Computed values

Experiment gives unstrained SiC (zincblende, F-43m) an electron mass of 0.31 m_e. Calculations on 3C-SiC (F-43m) (+3.6% shear strain between [001] and [110]) with DFT-PBE (remark: doubtful) yield an electron effective mass of 0.29 m_e.
With DFT-PBEsol, we obtain for Li2NiTiS4 (P2/m, no. 10) (uniaxial [001] strain of -1%) a distance from lithium to the furthest atom in its first coordination sphere of 2.975 Å and an average lateral strain of 0.281 %.
With DFT-PBE, we obtain for Hf2CoPt3Si4 (P-4m2, no. 115) ((001) biaxial strain, ε = +4.5%) an a-axis length of 4.080 Å, a unit cell dimension c of 9.637 Å, a calculated density of 11.53 g cm⁻³, a mean nearest-neighbour distance of 2.483 Å, a shortest Hf–neighbor distance in the first coordination shell of 3.076 Å and a distance from hafnium to the furthest atom in its first coordination sphere of 3.239 Å.
Calculations on Sn3GeO4 (C2/m) with PBE+U yield a calculated band gap Eg of 0.21 eV.
Calculations on Na2TaNbO6 (R3, no. 146) ((0001) biaxial strain, ε = -1.5%) with DFT-PBE yield a calculated minimum direct band gap of 2.888 eV.
Experiment gives AgCl (Fm-3m) a smallest direct gap of 5.15 eV. With DFT-PBE, we obtain for rock-salt AgCl (Fm-3m, no. 225) a calculated minimum direct band gap of 2.901 eV.
With DFT-PBEsol, we obtain for Cs2MgH2F2 (I4/mmm, no. 139) (uniaxial [001] strain of -1.5%) an a-axis length of 4.219 Å, a unit cell dimension c of 14.40 Å, a calculated density of 4.278 g cm⁻³, a mean nearest-neighbour distance of 2.288 Å, a shortest Mg–neighbor distance in the first coordination shell of 1.941 Å and a distance from magnesium to the furthest atom in its first coordination sphere of 2.109 Å.
Calculations on Ti2NbVO8 (Cm) (+2% biaxial strain in the (001) plane) with PET-OMat-S+D3(BJ) (machine-learned potential) yield an E_strain of 10.03 meV atom⁻¹ and a mean biaxial stress (tension positive) of 6.165 GPa.